SrMnGa2Ge [P2/m], Al substituting for Ga, 1 in 12 | r²SCAN (remark: doubtful) | mean density of states in a window of roughly ±0.4 eV centred on EF 0.368 states/eV per atom | spin polarization near EF 10.26 % | total spin moment per cell 4.1 Bohr magnetons | maximum local spin moment 2.461 Bohr magnetons
Nb2IrS6 [C2/m], sheet, 1 layer | r²SCAN+D3(BJ) | nearest-neighbor distance averaged over all atoms 2.410 angstrom | distance between the outermost atomic planes 3.172 angstrom | unit-cell parameter a 3.406 angstrom | lattice constant b 17.06 angstrom
In2S2Se [R-3m, no. 166], isolated sheet, 2-layer slab | HSE06+D3 (remark: doubtful: the cells may differ in a second way, such as a distortion that only some of them made, so their differences needn't come from the stated change) | electron effective mass m* 0.29 m_0
platinum(IV) sulfide (PtS2), substitutional Fe impurity at the Pt site in a sheet, Fe doping level: 25% | TASK | calculated maximum bandgap in the neighbourhood of the Fermi energy 0.427 eV | calculated ε(lowest unoccupied) − ε(highest occupied) 0.000 eV
Au2SnBi [P-6m2, no. 187], (11-20) face, 6.7 Å thick layer | HISS | mean density of states in a window of roughly ±0.2 eV centred on EF 0.431 states/eV per atom
Al2AsSb [C2/m, no. 12], substitutional Ge impurity at the Sb site, 1 in every 18 substituted | GGA-PBEsol | substitution energy 0.30 eV
LaNb2O6 [C2/m], (110) surface, 14.7 Å film | r²SCAN | nearest-neighbor distance averaged over all atoms 1.958 angstrom | slab thickness between the outermost nuclei 13.85 angstrom | shortest interatomic distance d_min 1.796 angstrom
Cs2LiFeCl6 [Fm-3m, no. 225], (110) face, 14.1 Å thick layer | HSE12s (remark: not the ground state) | E_vac − E_CBM 4.59 eV
Ca3PdNi [P21/m, no. 11], (010) face, 6.2 Å thick layer | r²SCAN | work function 2.75 eV
MgLa2HfO6 [R-3, no. 148], (11-20) face, 5.7 Å thick layer | vdW-DF-C09 | VBM depth below vacuum 5.42 eV
NaInGe2O6 [C2/c, no. 15], neutral O vacancy (3-fold site), 40-atom cell, μi = μi(pure element) | LDA (remark: doubtful: it includes the strain energy of another functional's geometry) | defect formation enthalpy ΔHf 3.77 eV
D022 vanadium trialuminide, (100) face, 7.5 Å thick layer | LDA | work function 4.37 eV
H4CoO2Br2 [C2/m, no. 12], neutral Co-on-Br antisite, 27-atom simulation cell | HSE12s (remark: doubtful) | calculated maximum bandgap in the neighbourhood of the Fermi energy 2.675 eV
Al5P4Sb [I-4, no. 82], (100) face, 13.3 Å thick layer | r²SCAN+rVV10 | E_vac − E_CBM 4.37 eV
Pb2SSe [I41/amd, no. 141], (101) face, 10.7 Å thick layer | GGA-PBEsol | VBM depth below vacuum 4.49 eV
KNaC2 [Pnma, no. 62], (010) face, 13.6 Å thick layer | HSE | calculated E_gap 4.59 eV